Q: What does HSEsol give for LiCa2NTe in P4/mmm, no. 123?
A: The theoretical electronic band gap is 1.30 eV.

Task: estimate the SOGGA result for CuAlGaO4 in Imma.
Answer: theoretical electronic band gap 0.00 eV
Measurements on CuAlGaO4 (phase not stated) find a band gap of 1.87 eV.

Task: estimate the HSE06 result for Ta2Nb3VC3 in P3m1, no. 156.
Answer: theoretical electronic band gap 0.00 eV

Q: What does HSE06 give for Sc3NiCu2 in Cmmm, no. 65?
A: The theoretical electronic band gap is 0.00 eV.